First-principles data

magnesium lanthanum silver silicide (MgLaAgSi2) (I-4m2) by PET-OMAD-S (machine-learned potential) => lowest optical phonon at the zone centre (negative if imaginary) 89.02 cm⁻¹
TiIrP (P-62m) by PET-OMat-S (machine-learned potential) => lowest optical phonon at the zone centre (negative if imaginary) 57.50 cm⁻¹
MgCd3S3Se (Cm) by PET-OMAD-S (machine-learned potential) => lowest optical phonon at the zone centre (negative if imaginary) 38.92 cm⁻¹
Ca2Pd4InSn intermetallic (P-3m1) by SevenNet-l3i5 (machine-learned potential) => lowest optical phonon at the zone centre (negative if imaginary) 46.44 cm⁻¹